At the r2SCAN meta-GGA level, an O atom (bonded to 2 Ga and 1 Zn at 1.82 to 1.95 Å) in gallium zinc oxide (amorphous, 2 Ga per 1 Zn) (quenched sample no. 6, free of defects) (remark: such values missed their lab check; a learned potential made the glass) shows a ¹⁷O NMR quadrupolar coupling parameter C_Q of 4.86 MHz and an electric field gradient asymmetry parameter of 0.27.
At the r2SCAN meta-GGA level, an O atom (bonded to 1 In and 2 Ga; 3.37 Å from the defect) at interstitial H (charge -1; as H on metal; nearest metals Ga at 1.9 Å, In at 1.9 Å, Ga at 3.0 Å, Ga at 3.2 Å and Ga at 3.3 Å) in amorphous In-Ga-Zn oxide (In:Ga:Zn = 2:3:1) (remark: such values missed their lab check; a learned potential made the glass; usually not the lowest form at this charge) shows a ¹⁷O NMR quadrupolar coupling parameter C_Q of 5.43 MHz and an electric field gradient asymmetry parameter of 0.55.